DFT results

* Ga$_7$As$_6$Sb [I$\bar{4}$m2, no. 119], under biaxial strain of -0.8% in the (001) plane: GFN1-xTB (tight binding) V/N 24.6 Å³ per atom
* tetragonal ZrOS, uniaxial [110] strain of +3%, laterally clamped: GW (G0W0@PBE) calculated VBM–CBM gap 1.67 eV
* MoSSe, two-dimensional crystal: DFT-PBEsol (remark: doubtful) E$_{vac}$ − E$_{CBM}$ 3.60 eV
* ScGa$_2$AlS$_6$ [R3, no. 146]: DFT-PBEsol m$_e$* 0.52 m₀
* KCr$_2$Mn$_6$O$_{16}$ [P$\bar{1}$, no. 2]: DFT (r2SCAN) magnetic moment 0.92 μB per atom
* Hf2Zr3O10 [C2/m]: DFT-PBE calculated smallest direct gap 3.612 eV
* beta-MgCl$_2$ [P$\bar{3}$m1, no. 164]: DFT (LDA) hole conductivity effective mass (directional harmonic mean) 1.024 m₀
* Pb$_4$GeSeTe$_4$ [R3m, no. 160], under biaxial strain of -1.6% in the (0001) plane: DFT-PBE (remark: doubtful: the gap is so narrow that the bands may be crossed or inverted) calculated VBM–CBM gap 0.02 eV
* Si$_2$GeSn [P$\bar{6}$m2, no. 187], under biaxial strain of -1.2% in the (0001) plane: DFT-PBEsol strain component in the direction normal to (0001) 0.540 %
* HfSnZr2O6Te2 [Fmm2]: DFT (LDA) calculated VBM–CBM gap 0.00 eV
* MgSnO2 [P4mm]: rVV10 elastic stiffness coefficient c$_{11}$ 98.21 GPa, elastic stiffness coefficient c$_{12}$ 75.25 GPa, elastic stiffness coefficient c$_{13}$ 8.00 GPa, elastic stiffness coefficient c$_{33}$ 17.60 GPa, elastic stiffness coefficient c$_{44}$ -4.87 GPa
* MoSTe, two-dimensional crystal, isotropic in-plane strain of +1.5%: DFT-PBEsol (remark: doubtful) VBM depth below vacuum 4.46 eV
* Ge$_5$C$_3$ [Cm, no. 8], biaxially strained by +3% in the (001) plane, cell otherwise fixed: DFT-PBEsol average nearest-neighbor distance 1.934 Å, shortest Ge–X distance (X in the first shell) 2.001 Å, longest Ge bond length in the first coordination shell 2.434 Å
* CdCoO$_2$ [R3m, no. 160]: DFT (LDA) (remark: not the ground state; doubtful) DOS within ~0.2 eV of E$_F$ 0.848 states/eV per atom, spin polarization near the Fermi level -76.99 %
* SrBaZr2O6 [P4/mmm], -0.75% uniaxial strain along [100]: rigid-ion Morse (force field) V/N 14.5 Å³ per atom
* InSbO$_4$ [P3$_1$21, no. 152]: HSE06@PBE calculated VBM–CBM gap 3.33 eV